{"compound": "hexagonal LaCdPb", "space_group": "No. 189", "method": "DFT (r2SCAN)", "enthalpy of formation [eV atom⁻¹]": -0.54}